DFT results

Formula & Case & Functional & Remark & Result \\
\hline
HfI4 on the hydroxylated (001) facet of anatase-phase TiO2 carrying 4.7 terminal OH groups per nm² & 0.78 intact molecules per nm² & r2SCAN+rVV10 & the real surface's reconstruction is left out & shortest adsorbate–surface I–Ti distance 3.06 Å; shortest adsorbate–surface Hf–O distance 2.06 Å; largest change in Hf–I bond distance upon adsorption 0.257 Å \\
surface-bound SiBr2I2 on silicon-terminated C54-TiSi2(111) & - & rev-vdW-DF2 & - & shortest I-Ti distance (adsorbate I, surface Ti) 3.08 Å; adsorbate Br–Si bond length 2.23 Å; longest intra-adsorbate Si-I bond length 2.55 Å \\
EtI adsorbed on bare TiN(100) & 0.86 intact molecules per nm² & r2SCAN+rVV10 & - & shortest adsorbate–surface I–Ti distance 3.07 Å; largest change in I–C bond distance upon adsorption 0.016 Å; largest change in C–H bond distance upon adsorption 0.006 Å; largest change in carbon-carbon bond length on adsorption -0.002 Å \\